compound & symmetry & system & functional & remark & result & expt. \\
\hline
rhombohedral LaBi2ScO6 & R3 & - & DFT-PBE & - & average volume per atom 16.0 Å^3/atom & - \\
rock-salt CaTe & Fm-3m & +2% uniaxial strain along [001], other dimensions held & PET-MAD-S 1.6 (machine-learned potential) & - & strain energy 3.372 meV/atom; σ_uniaxial (tensile > 0) 1.588 GPa & - \\
α-quartz SiO2 & - & -1% biaxial strain in the (0001) plane & HSE06@PBE & - & theoretical bandgap 7.73 eV & unstrained SiO2 (quartz, P3121): band gap = 9.0 eV (approximate) \\
KRbSeBr6 & P4/nmm & - & MACE-MPA-0 (machine-learned potential) & - & largest normal-mode wavenumber at the simulation cell's Brillouin-zone center 203.8 cm^-1; total energy with respect to the I-4m2-ordered phase -0.521 meV/atom & - \\
orthorhombic BaCaTi2O6 & Amm2 & -1% biaxial strain in the (001) plane & DFT (LDA) & - & average electron effective mass 0.64 m₀ & - \\
monoclinic MnFePt2Ni4 & C2/m & +2.25% uniaxial strain along [001] & DFT-PBE & - & magnetization M 1.22 μB/atom & - \\
tetragonal WNi & P4/mmm & -1.2% biaxial strain in the (001) plane & DFT-PBE & - & theoretical bandgap 0.00 eV & - \\
tetragonal LiInO2 & P4/mmm & started as P4/mmm & HSEsol & doubtful: the gap is so narrow that the bands may be crossed or inverted & theoretical direct band gap 0.492 eV & - \\